DFT results

* TaSi₂ [P6₂22, no. 180], one N atom captured by the Si monovacancy, N adjacent to 1 Si and 2 Ta: RPBE on rescaled r2SCAN geometries (remark: not checked against measurements) E_b of interstitial N to the vacancy (no ZPE, E_b > 0 for attraction) 1.18 eV, vacancy trap binding energy for the nitrogen interstitial (attraction positive, r2SCAN ZPVE included) 1.20 eV
* amorphous-phase ZrO₂, reaction Zr-O + CH3OH → Zr-OCH3 + H-O of one molecule with one Zr-O bond, at one representative 2.38 Å Zr–O bond, attacked Zr coordinated by 6 O, leaving O by 4 Zr at 86°, 92° and 92° to that bond: PBE0-D3(BJ) on r2SCAN+rVV10 geometries (remark: a learned potential made the glass; the molecule splits at another bond first) calculated Γ–Γ gap of the periodic cell in the product configuration 5.73 eV
* luzonite Ga3AlAs4 [P-43m], Ru on Al's site, an ordered alloy: DD-RSH-CAM zero-phonon transition energy for hole capture by the q = -1 defect 1.15 eV, relaxation energy for hole capture in charge state -1 0.22 eV, average phonon energy for hole capture in charge state -1 22 meV, lower bound on the Huang–Rhys factor S for hole capture in charge state -1 10.1, classical barrier ΔE_b for non-radiative hole capture in the -1 charge state 0.98 eV, PL peak position for radiative hole capture by the -1 charge state 0.93 eV
* (2×2)-O/Ru(0001) (0.25 ML, hcp hollow), Cl atom (bonded to Ge, and to Ru of the surface) of intact adsorbed GeCl4, adsorption density 0.99 nm⁻²: r2SCAN+rVV10 (remark: at best metastable, as a reacted form is lower) chlorine–germanium bond length 2.20 angstrom, d(Cl–Ru_surf) 2.52 angstrom, height above the topmost non-hydrogen atom of the adsorbate-free surface 1.3 angstrom